{"formula": "SnSi4C5", "sg": "P3m1, No. 156", "case": "ε_[1-100] = -3%, uniaxial", "xc": "GFN1-xTB (tight binding)", "me* [m_e]": 0.69}
{"formula": "In4SeS3", "sg": "Pm", "case": "+2.4% shear strain between [001] and [010]", "xc": "WC", "remark": "doubtful: the k-points may have missed a band edge, or a crossing of bands", "me* [m_e]": 0.31}
{"formula": "BaGeF4", "sg": "P4/nmm, No. 129", "xc": "LDA", "me* [m_e]": 0.68}
{"formula": "MgZn4O5", "sg": "Imm2, No. 44", "xc": "PBEsol", "me* [m_e]": 0.18}
{"formula": "In2ScGa2AlN6", "sg": "Cm, No. 8", "case": "ε_[001] = +1%, uniaxial", "xc": "LDA", "me* [m_e]": 0.20}
{"formula": "Na3CaLaSe4", "sg": "P-43m, No. 215", "xc": "PBE", "me* [m_e]": 0.86}
{"formula": "CdMgSe2", "sg": "Cm", "case": "on the lattice of CdMnSe2", "xc": "LDA", "me* [m_e]": 0.12}
{"formula": "GaAlSbAs", "sg": "R3m", "xc": "LDA", "remark": "doubtful", "me* [m_e]": 0.10}
{"formula": "Al2AsSb", "sg": "Pmn21, No. 31", "xc": "PBEsol", "me* [m_e]": 0.34}
{"formula": "MgCdTe2", "sg": "P3m1, No. 156", "case": "(0001) biaxial strain, ε = +0.75%", "xc": "PBE+SOC", "me* [m_e]": 0.11}
{"formula": "Sc2InAl2N5", "sg": "I4/mmm, No. 139", "case": "[001] axis strained by +2%, remaining dimensions unchanged", "xc": "r2SCAN", "me* [m_e]": 0.33}
{"formula": "vacancy-ordered double perovskite rubidium hexachlorotellurate", "sg": "Fm-3m, No. 225", "xc": "AM05", "me* [m_e]": 0.64}
{"formula": "MgSr2TeO6", "sg": "Fm-3m, No. 225", "case": "lattice parameters set to MgBa2TeO6 values", "xc": "LAK", "me* [m_e]": 0.36}
{"formula": "Ga2ScAlO6", "sg": "P1, No. 1", "case": "(100) biaxial strain, ε = +1%", "xc": "LDA", "me* [m_e]": 0.35}
{"formula": "HfPtS4", "sg": "P2/m, No. 10", "case": "(001) biaxial strain, ε = +0.8%", "xc": "LDA (VWN)", "remark": "doubtful: the k-points may have missed a band edge, or a crossing of bands", "me* [m_e]": 0.45}
{"formula": "BaSrHf2O6", "sg": "P4/mmm, No. 123", "case": "ε_[110] = +2%, uniaxial", "xc": "LDA", "remark": "doubtful: the cells may differ in a second way, such as a distortion that only some of them made, so their differences needn't come from the stated change", "me* [m_e]": 0.48}
{"formula": "Li2GaAlO4", "sg": "C2/m, No. 12", "case": "+2% equibiaxial strain in (001), other strain components zero", "xc": "PBE", "me* [m_e]": 0.44}
{"formula": "GaAl2As3", "sg": "I-4m2, No. 119", "case": "ε_[001] = +2%, uniaxial", "xc": "PBE+D3(BJ)", "me* [m_e]": 0.09}
{"formula": "Mg4TeSe3", "sg": "P-43m, No. 215", "xc": "PBEsol", "me* [m_e]": 0.21}
{"formula": "MgZn3O4", "sg": "P3m1", "case": "-0.75% biaxial strain in the (10-10) plane", "xc": "vdW-DF-C09", "me* [m_e]": 0.20}
{"formula": "PbCaHfZrO6", "sg": "F-43m", "xc": "PBEsol", "me* [m_e]": 0.37}
{"formula": "ZrGeO4", "sg": "P-4m2", "xc": "PBEsol+U", "me* [m_e]": 0.25}
{"formula": "LaHO2", "sg": "P21/m, No. 11", "case": "(001) biaxial strain, ε = -3%", "xc": "r2SCAN", "me* [m_e]": 0.60}
{"formula": "Al2B2N3As", "sg": "Pmm2, No. 25", "case": "external pressure of 8 GPa", "xc": "rVV10", "remark": "doubtful: the gap is so narrow that the bands may be inverted", "me* [m_e]": 0.14}